Computed values

According to MGGAC, cubic SnRhZrLi [F4̄3m, no. 216] has an electron effective mass of 2.79 m_e.

According to MGGAC, trigonal CrMo₂HfN₄ [P3m1, no. 156] has a density of states within about 0.4 eV of the Fermi level of 0.337 states/eV per atom, a spin polarisation near the Fermi level of 4.28 % and a largest spin moment on one atom of 2.624 μB.

At the rev-vdW-DF2 level, tetragonal Al₄CoRh₂ [P4/mmm, no. 123] shows a volume of 14.2 Å³/atom.

According to N12, Ta5W4Ru [P4/mmm] has a volume of 16.4 Å³/atom.

At the HSE06 level, tetragonal TiMg₂O₄ [I4/mmm, no. 139] shows a density of 3.468 g/cm³, a mean distance to the nearest neighbour of 1.893 Å, a lattice constant a of 3.790 Å, a lattice constant c of 10.70 Å and a mean distance from the Mg site to its first shell of neighbours of 1.891 Å. Experiment gives TiMg2O4 (Fd-3m) a density of 3.52 g/cm³ (single crystal, synthetic octahedral crystals, specific gravity).

According to r2SCAN, BeZnSeTe [Pmm2] (-3% biaxial strain in the (010) plane, other dimensions held) has a lowest optical phonon at the zone centre (negative if imaginary) of 83.71 cm⁻¹, a mean electronic relative permittivity of 6.812 and a long-wavelength refractive index (mean over directions) of 2.610.

At the HSE06 level, trigonal Ir₃Si₂ [P3̄m1, no. 164] (biaxial ε∥ = -2%, (0001) plane) shows a density of states within about 0.2 eV of the Fermi level of 0.170 states/eV per atom.

According to PBEsol, graţianite (Bi₂MnS₄) (antiferromagnetic order between adjacent (001) planes) has a volume of 22.5 Å³/atom.

According to HISS, monoclinic Re₂SiGe [P2₁, no. 4] has a density of states within about 0.2 eV of the Fermi level of 0.474 states/eV per atom.

At the r2SCAN level, hexagonal PtTiSi [P6̄2m, no. 189] shows a shear modulus (Hill average) of 100.3 GPa, a Young's modulus (Hill average) of 258.4 GPa, an energy relative to the Pnma structure of 44.95 meV/atom, a Poisson's ratio (Hill average) of 0.288, a longitudinal speed of sound in a polycrystal of 5.769 km/s and a transverse speed of sound in a polycrystal of 3.150 km/s.

According to PET-OMat-S (machine-learned potential), Ni3Ag6Sn2Bi [P3m1] has a volume of 18.0 Å³/atom.

At the PBE0 level, orthorhombic PuNa₃O₄ [Fmmm, no. 69] shows a largest spin moment on one atom of 2.731 μB.